{"compound": "Ca-Rh-Ir-Sn compound Ca2Rh3IrSn4", "space_group": "P-4m2, tetragonal", "method": "r2SCAN", "number of 4d electrons per rhodium atom in filled states": 8.6, "band center ε_4d − EF of occupied Rh states [eV]": -2.45, "number of 5d electrons per iridium atom in filled states": 8.3, "band center ε_5d − EF of occupied Ir states [eV]": -2.63, "number of 5s electrons per tin atom in filled states": 1.4, "band center ε_5s − EF of occupied Sn states [eV]": -7.98}
{"compound": "CrVO3 (chromium vanadium oxide)", "space_group": "P1, triclinic", "method": "r2SCAN+U", "number of 3d electrons per chromium atom in filled states": 4.1, "VBM-referenced center of mass of the occupied Cr 3d partial DOS [eV]": -3.18, "number of 3d electrons per vanadium atom in filled states": 3.1, "VBM-referenced center of mass of the occupied V 3d partial DOS [eV]": -2.48, "number of 2p electrons per oxygen atom in filled states": 5.0, "VBM-referenced center of mass of the occupied O 2p partial DOS [eV]": -4.64}
{"compound": "SbI5F6", "space_group": "P-1, triclinic", "method": "r2SCAN+rVV10", "number of 2p electrons per fluorine atom in filled states": 5.6, "VBM-referenced center of mass of the occupied F 2p partial DOS [eV]": -4.47}
{"compound": "La-Co-Ni-Sn compound La6CoNiSn2", "space_group": "I4/mmm, tetragonal", "method": "r2SCAN", "number of 3d electrons per nickel atom in filled states": 8.7, "band center ε_3d − EF of occupied Ni states [eV]": -3.13, "number of 5s electrons per tin atom in filled states": 1.5, "band center ε_5s − EF of occupied Sn states [eV]": -6.82, "number of 5p electrons per tin atom in filled states": 3.1, "band center ε_5p − EF of occupied Sn states [eV]": -1.53}